formula	system	theory	remark	result
bare tungsten(110)	reaction MoF6 → MoF5* + F* at a full inhibitor layer of aniline (bound by aniline → C6H6N* + ½ H2; 2.0 per nm²), 10 Pa gas pressure, 1.48 nm² cell	transition-state theory on r²SCAN+rVV10	not checked against measurements; an unconfirmed saddle; other bonds change too; with estimated vibrations	log10(k_−1/s⁻¹) for the reverse step at 400 °C 5.8
pristine (100) surface of TiN	reaction [CH3O]* + Mo(NtBu)2(NMe2)2 → NMe2* + [CH3O]Mo(NtBu)2(NMe2) (Mo(NtBu)2(NMe2)2 = bis(tert-butylimido)bis(dimethylamido)molybdenum) at a full inhibitor layer of trimethoxy(propyl)silane (bound by Si(nPr)(OMe)3 → SiC5H13O2* + CH3O*; 1.7 per nm²), 10 Pa gas pressure, 1.78 nm² cell	transition-state theory on r²SCAN+rVV10	not checked against measurements; a higher saddle may lie on the way; an unconfirmed saddle; with estimated vibrations	log10(k_−1/s⁻¹) for the reverse step at 250 °C 4.7; log10 of the fraction of impinging molecules that react at 250 °C -22.1